Simulation summary

Task: estimate the r2SCAN meta-GGA result for the potassium vanadium tungsten oxide KVWO<sub>6</sub> (Pna2<sub>1</sub>).
Answer: E<sub>form</sub> -2.44 eV atom⁻¹

Q: What does r2SCAN+rVV10 give for the indium iridium sulfide In<sub>7</sub>Ir<sub>9</sub>S<sub>24</sub> (C2/m) (spin-unpolarized)?
A: The E<sub>form</sub> is -0.60 eV atom⁻¹.

Task: estimate the r2SCAN meta-GGA result for the mercury antimonide HgSb<sub>2</sub> (Pna2<sub>1</sub>).
Answer: E<sub>form</sub> 0.05 eV atom⁻¹

Task: estimate the r2SCAN+rVV10 result for cubic pyrochlore Sc<sub>2</sub>Ge<sub>2</sub>O<sub>7</sub>.
Answer: E<sub>form</sub> -2.85 eV atom⁻¹